Calculated properties

harmonic transition-state theory on optB88-vdW//rev-vdW-DF2 predicts that the reaction CF2C(O)CC(CF2)O* → CF2C(O)CC(CF)O* + F* on Al/Cu-terminated η2-CuAl(001) (axes b < c < a) (remark: the same calculation in rev-vdW-DF2 missed its lab check on barriers; the saddle has no imaginary mode on a rigid slab) has a lg(k$_{fwd}$/s⁻¹) at 200 °C of 10.1, a lg(k$_{fwd}$/s⁻¹) at 300 °C of 10.4, a lg(k$_{fwd}$/s⁻¹) at 400 °C of 10.7 and a log10 of the reverse rate coefficient in s⁻¹ per surface site at 300 °C, for unit coverages of the reacting species of -5.2.
harmonic transition-state theory on rev-vdW-DF2 gives SiH$_{3}$N(CH$_{3}$)$_{2}$* ⟶ SiH$_{2}$N(CH$_{3}$)$_{2}$* + H* on a 15.8 nm⁻² Si-precovered, Si-terminated PtSi(011) surface (b < a < c) (1.58 nm² cell) (remark: this method missed its lab check on clean surfaces' barriers; the surface itself rearranges; the search may have missed a lower arrangement of the layer; may be too fast, as any rise to the separated fragments isn't counted) a lg(k$_{fwd}$/s⁻¹) at 200 °C of 5.5, a lg(k$_{fwd}$/s⁻¹) at 300 °C of 6.7, a lg(k$_{fwd}$/s⁻¹) at 400 °C of 7.6 and a log10 of the probability of reaction per surface impingement from the gas at 300 °C of -3.1.
harmonic transition-state theory on rev-vdW-DF2 gives the reaction Ru(EtCp)(dmpd)* → Ru(dmpd)* + (EtCp)* on Ru(0001) precovered with 1.3 dmpd per nm² (1.59 nm² cell, dmpd: 2,4-dimethylpentadienyl) (remark: this method missed its lab check on clean surfaces' barriers; the path may rise further; a lower path may have been missed; only an estimate, as no saddle converged; may be too fast, as any rise to the separated fragments isn't counted) a lg(k$_{fwd}$/s⁻¹) at 200 °C of -7.0, a lg(k$_{fwd}$/s⁻¹) at 300 °C of -3.5, a lg(k$_{fwd}$/s⁻¹) at 400 °C of -1.0 and a log10 of the reactive sticking probability at 300 °C, assuming no blocking by the layer of -10.9.
harmonic transition-state theory on optB88-vdW//rev-vdW-DF2 predicts that the reaction H2O* → OH* + H* on Ir(211) precovered with 1.6 (Cp) per nm² (1.82 nm² cell) (remark: the same calculation in rev-vdW-DF2 missed its lab check on clean surfaces' barriers) has a lg(k$_{fwd}$/s⁻¹) at 200 °C of 8.2, a lg(k$_{fwd}$/s⁻¹) at 300 °C of 9.0, a lg(k$_{fwd}$/s⁻¹) at 400 °C of 9.6 and a log10 of the reverse rate coefficient in s⁻¹ per surface site at 300 °C, for unit coverages of the reacting species of 2.9.
harmonic transition-state theory on optB88-vdW//rev-vdW-DF2 predicts that the reaction CH2C(CH)O* → CH2C(C)O* + H* on Al/Ru-terminated RuAl(110) (remark: the same calculation in rev-vdW-DF2 missed its lab check on barriers) has a lg(k$_{fwd}$/s⁻¹) at 200 °C of 5.7, a lg(k$_{fwd}$/s⁻¹) at 300 °C of 7.0, a lg(k$_{fwd}$/s⁻¹) at 400 °C of 8.0 and a log10 of the reverse rate coefficient in s⁻¹ per surface site at 300 °C, for unit coverages of the reacting species of 6.4.
harmonic transition-state theory on RPBE//rev-vdW-DF2 gives the reaction Me-amd* → CH3NC(CH3)NCH2* + H* on Al-terminated NiAl(100) (Me-amd: N,N'-dimethylacetamidinate) a lg(k$_{fwd}$/s⁻¹) at 200 °C of 6.1, a lg(k$_{fwd}$/s⁻¹) at 300 °C of 7.3, a lg(k$_{fwd}$/s⁻¹) at 400 °C of 8.1 and a log10 of the reverse rate coefficient in s⁻¹ per surface site at 300 °C, for unit coverages of the reacting species of 2.5.
harmonic transition-state theory on r²SCAN+rVV10//rev-vdW-DF2 predicts that the reaction Ni(CH2CHCH2)2* → Ni(CH2CHCH2)(CH2CHCH)* + H* on Ni-terminated δ-Ni2Si(100) (axes b < a < c) precovered with 7.6 H per nm² (1.05 nm² cell) (remark: the same calculation in rev-vdW-DF2 missed its lab check on clean surfaces' barriers; the layer rearranges into a higher form than its reference, and a lower one may exist; may be too fast, as any rise to the separated fragments isn't counted) has a lg(k$_{fwd}$/s⁻¹) at 200 °C of 5.5, a lg(k$_{fwd}$/s⁻¹) at 300 °C of 6.7, a lg(k$_{fwd}$/s⁻¹) at 400 °C of 7.6 and a log10 of the reactive sticking probability at 300 °C, assuming no blocking by the layer of 0.0.
harmonic transition-state theory on r²SCAN+rVV10//rev-vdW-DF2 gives the reaction TiCpCl3* → TiCpCl2* + Cl* on Si-terminated C54-TiSi2(111) precovered with 7.3 CH3 per nm² (1.36 nm² cell) (remark: the same calculation in rev-vdW-DF2 missed its lab check on clean surfaces' barriers; the surface itself rearranges; the layer rearranges into a lower form than its reference; the barrier may be too high, as the path starts above the reactants' lowest state; counts from the reactant's rearranged layer; the top may be too high, as its layer is in a higher form than the reactant's; may include a further rebuilding of the surface; may be too fast, as any rise to the separated fragments isn't counted) a lg(k$_{fwd}$/s⁻¹) at 200 °C of 1.3, a lg(k$_{fwd}$/s⁻¹) at 300 °C of 3.2 and a lg(k$_{fwd}$/s⁻¹) at 400 °C of 4.5.
harmonic transition-state theory on RPBE//rev-vdW-DF2 predicts that the reaction Ni(CH2CHCH2)(Cp)* → Ni(cyclo[CCHCHCHCH])(CH2CHCH2)* + H* on Ni/Si-terminated NiSi(111) precovered with 4.3 I per nm² (1.16 nm² cell) (remark: the layer rearranges into a higher form than its reference, and a lower one may exist; the barrier may be too high, as the path starts above the reactants' lowest state; may be too fast, as any rise to the separated fragments isn't counted; the reactant is unbound in this method, so this means little) has a lg(k$_{fwd}$/s⁻¹) at 200 °C of 4.0, a lg(k$_{fwd}$/s⁻¹) at 300 °C of 5.7 and a lg(k$_{fwd}$/s⁻¹) at 400 °C of 6.9.
harmonic transition-state theory on RPBE//rev-vdW-DF2 gives SiHCl$_{3}$* → SiHCl$_{2}$* + Cl* on NbSi$_{2}$(10$\bar{1}$2), Si-terminated, 3.9 CH$_{3}$O nm⁻² precoverage (1.53 nm² cell) (remark: it may split as it lands; the path may rise further; only an estimate, as no saddle converged; may be too fast, as any rise to the separated fragments isn't counted; the reactant is unbound in this method, so this means little) a lg(k$_{fwd}$/s⁻¹) at 200 °C of 5.3, a lg(k$_{fwd}$/s⁻¹) at 300 °C of 6.4 and a lg(k$_{fwd}$/s⁻¹) at 400 °C of 7.3.
harmonic transition-state theory on RPBE//rev-vdW-DF2 gives conversion of adsorbed Mo((CH$_{3}$)$_{3}$CN)2(N(CH$_{3}$)$_{2}$)2 into Mo((CH$_{3}$)$_{3}$CN)2(CH$_{3}$NCH$_{2}$)(N(CH$_{3}$)$_{2}$)* plus adsorbed H on Mo(321), NH precoverage 9.0 nm⁻² (1.67 nm² cell) (remark: the layer rearranges into a higher form than its reference, and a lower one may exist; it may split as it lands; the search may have missed a lower arrangement of the layer; may be too fast, as any rise to the separated fragments isn't counted; the reactant is unbound in this method, so this means little) a lg(k$_{fwd}$/s⁻¹) at 200 °C of 10.4, a lg(k$_{fwd}$/s⁻¹) at 300 °C of 11.1 and a lg(k$_{fwd}$/s⁻¹) at 400 °C of 11.7.
harmonic transition-state theory on r²SCAN+rVV10//rev-vdW-DF2 gives the reaction CoCp(CO)2* → Co(CO)2* + (Cp)* on Si-terminated CoSi2(111) precovered with 16.1 Si per nm² (1.49 nm² cell) (remark: the same calculation in rev-vdW-DF2 missed its lab check on clean surfaces' barriers; DFT didn't follow the whole path; may be too fast, as any rise to the separated fragments isn't counted) a lg(k$_{fwd}$/s⁻¹) at 200 °C of 8.1, a lg(k$_{fwd}$/s⁻¹) at 300 °C of 8.9, a lg(k$_{fwd}$/s⁻¹) at 400 °C of 9.4 and a log10 of the probability of reaction per surface impingement from the gas at 300 °C of -0.3.
harmonic transition-state theory on optB88-vdW//rev-vdW-DF2 gives scission of surface-bound SiF(CH$_{3}$)$_{2}$ into surface-bound SiFCH$_{3}$ and CH$_{3}$ on Pt(111) (remark: the same calculation in rev-vdW-DF2 missed its lab check on barriers) a lg(k$_{fwd}$/s⁻¹) at 200 °C of 6.7, a lg(k$_{fwd}$/s⁻¹) at 300 °C of 7.6, a lg(k$_{fwd}$/s⁻¹) at 400 °C of 8.3 and a log10 of the reverse rate coefficient in s⁻¹ per surface site at 300 °C, for unit coverages of the reacting species of 3.0.
harmonic transition-state theory on optB88-vdW//rev-vdW-DF2 predicts that TiBr$_{4}$* → TiBr$_{3}$* + Br* on Al$_{3}$Ti(110), Al-terminated, 5.7 C$_{2}$H$_{5}$ nm⁻² precoverage (1.4 nm² cell) (remark: the same calculation in rev-vdW-DF2 missed its lab check on clean surfaces' barriers; the barrier may be too high, as the path starts above the reactants' lowest state; the program warned about an electronic state; the layer rearranges into a higher form than its reference, and a lower one may exist; only an estimate, as no saddle converged; may be too fast, as any rise to the separated fragments isn't counted) has a lg(k$_{fwd}$/s⁻¹) at 200 °C of 0.1, a lg(k$_{fwd}$/s⁻¹) at 300 °C of 2.3, a lg(k$_{fwd}$/s⁻¹) at 400 °C of 3.8 and a log10 of the reactive sticking probability at 300 °C, assuming no blocking by the layer of -10.0.
harmonic transition-state theory on r²SCAN+rVV10//rev-vdW-DF2 predicts that the reaction Hf(N(CH3)2)3(NH2)(Cp)* → Hf(N(CH3)2)2(NH2)(Cp)* + N(CH3)2* on Hf/N-terminated HfN(100) (remark: the same calculation in rev-vdW-DF2 missed its lab check on barriers) has a lg(k$_{fwd}$/s⁻¹) at 200 °C of 8.0, a lg(k$_{fwd}$/s⁻¹) at 300 °C of 9.0, a lg(k$_{fwd}$/s⁻¹) at 400 °C of 9.6 and a log10 of the reverse rate coefficient in s⁻¹ per surface site at 300 °C, for unit coverages of the reacting species of 1.4.
harmonic transition-state theory on optB88-vdW//rev-vdW-DF2 predicts that the reaction Ni(PF3)2* → Ni(PF3)* + PF3* on Al-terminated Ni2Al3(10-11) (remark: the same calculation in rev-vdW-DF2 missed its lab check on barriers) has a lg(k$_{fwd}$/s⁻¹) at 200 °C of 1.4, a lg(k$_{fwd}$/s⁻¹) at 300 °C of 3.4 and a lg(k$_{fwd}$/s⁻¹) at 400 °C of 4.8.
harmonic transition-state theory on optB88-vdW//rev-vdW-DF2 predicts that BHCl$_{2}$(a) → BCl$_{2}$(a) + H(a) on the Rh(100) facet (remark: the same calculation in rev-vdW-DF2 missed its lab check on barriers; the saddle is mainly another motion than the bond's breaking; further bonds break past the saddle) has a lg(k$_{fwd}$/s⁻¹) at 200 °C of 12.7, a lg(k$_{fwd}$/s⁻¹) at 300 °C of 12.7, a lg(k$_{fwd}$/s⁻¹) at 400 °C of 12.7, a log10 of the reverse rate coefficient in s⁻¹ per surface site at 300 °C, for unit coverages of the reacting species of 9.8 and a log10 of the probability of reaction per surface impingement from the gas at 300 °C of 0.0.
harmonic transition-state theory on optB88-vdW//rev-vdW-DF2 gives the reaction Al(C2H5)2F* → Al(C2H5)2* + F* on Al-terminated D023-ZrAl3(110) (remark: the same calculation in rev-vdW-DF2 missed its lab check on barriers; a reactant or product has no intact minimum) a lg(k$_{fwd}$/s⁻¹) at 200 °C of 8.3, a lg(k$_{fwd}$/s⁻¹) at 300 °C of 9.1, a lg(k$_{fwd}$/s⁻¹) at 400 °C of 9.7 and a log10 of the probability of reaction per surface impingement from the gas at 300 °C of 0.0.
harmonic transition-state theory on r²SCAN+rVV10//rev-vdW-DF2 gives the reaction SiBr2I* → SiBr2* + I* on Si-terminated Mo5Si3(110) (remark: the same calculation in rev-vdW-DF2 missed its lab check on barriers; further bonds break past the saddle) a lg(k$_{fwd}$/s⁻¹) at 200 °C of 10.8, a lg(k$_{fwd}$/s⁻¹) at 300 °C of 11.1, a lg(k$_{fwd}$/s⁻¹) at 400 °C of 11.3 and a log10 of the reverse rate coefficient in s⁻¹ per surface site at 300 °C, for unit coverages of the reacting species of -0.1.
harmonic transition-state theory on RPBE//rev-vdW-DF2 gives the TaN(10$\bar{1}$1) surface reaction Ta(NH$_{2}$)I$_{4}$* → Ta(NH$_{2}$)I$_{3}$* + I* (ε phase, N-terminated slab) a lg(k$_{fwd}$/s⁻¹) at 200 °C of 11.7, a lg(k$_{fwd}$/s⁻¹) at 300 °C of 11.8, a lg(k$_{fwd}$/s⁻¹) at 400 °C of 11.9 and a log10 of the reverse rate coefficient in s⁻¹ per surface site at 300 °C, for unit coverages of the reacting species of 1.6.
harmonic transition-state theory on optB88-vdW//rev-vdW-DF2 predicts that Al(CH$_{3}$)I$_{2}$(ads) → Al(CH$_{3}$)I(ads) + I(ads) on Al/Cu-terminated θ-CuAl$_{2}$(101) (remark: the same calculation in rev-vdW-DF2 missed its lab check on barriers; the saddle has no imaginary mode on a rigid slab; the saddle is mainly another motion than the bond's breaking) has a lg(k$_{fwd}$/s⁻¹) at 200 °C of 12.2, a lg(k$_{fwd}$/s⁻¹) at 300 °C of 12.2, a lg(k$_{fwd}$/s⁻¹) at 400 °C of 12.2, a log10 of the reverse rate coefficient in s⁻¹ per surface site at 300 °C, for unit coverages of the reacting species of 10.8 and a log10 of the probability of reaction per surface impingement from the gas at 300 °C of 0.0.
harmonic transition-state theory on optB88-vdW//rev-vdW-DF2 predicts that the reaction CHOH* → HCO* + H* on Si-terminated ZrSi2(021) (axes c < a < b) (remark: the same calculation in rev-vdW-DF2 missed its lab check on barriers) has a lg(k$_{fwd}$/s⁻¹) at 200 °C of 9.6, a lg(k$_{fwd}$/s⁻¹) at 300 °C of 10.2, a lg(k$_{fwd}$/s⁻¹) at 400 °C of 10.7 and a log10 of the reverse rate coefficient in s⁻¹ per surface site at 300 °C, for unit coverages of the reacting species of 2.8.
harmonic transition-state theory on RPBE//rev-vdW-DF2 predicts that the splitting of surface-bound SiH$_{4}$ into adsorbed SiH$_{3}$ and one hydrogen adatom on the silicon-terminated (112) face of tetragonal MoSi$_{2}$ precovered with 6.5 iodine atoms per square nanometer (1.24 nm² cell) (remark: the surface itself rearranges; the layer has a lower arrangement that the search missed; the reactant is unbound in this method, so this means little) has a lg(k$_{fwd}$/s⁻¹) at 200 °C of -6.0, a lg(k$_{fwd}$/s⁻¹) at 300 °C of -3.1 and a lg(k$_{fwd}$/s⁻¹) at 400 °C of -1.0.
harmonic transition-state theory on RPBE//rev-vdW-DF2 gives the reaction Ti(N(CH3)2)2* → Ti(CH3NCH2)(N(CH3)2)* + H* on Si/Ti-terminated Ti5Si3(0001) (remark: the program warned about an electronic state) a lg(k$_{fwd}$/s⁻¹) at 200 °C of 12.9, a lg(k$_{fwd}$/s⁻¹) at 300 °C of 12.9, a lg(k$_{fwd}$/s⁻¹) at 400 °C of 12.9 and a log10 of the reverse rate coefficient in s⁻¹ per surface site at 300 °C, for unit coverages of the reacting species of -1.0.